Computed values

## low-density a-InGaZnO4 (ρ = 4.75 g/cm³), In atom (bonded to 5 O; 3.08 Å from the defect) at an O vacancy holding one H (charge -1; as H on metal; the missing O was bonded to 1 Ga and 2 Zn; nearest metals Ga at 1.8 Å, Zn at 2.3 Å, Zn at 2.7 Å, In at 3.1 Å and Ga at 3.8 Å)
HSE06 on r2SCAN geometries results
remark: such values missed their lab check, which had only other elements; a learned potential made the glass; metals trap two of the electrons, and in HSE06 such forms are almost never as stable as charge +1
¹¹⁵In C_Q: -122 MHz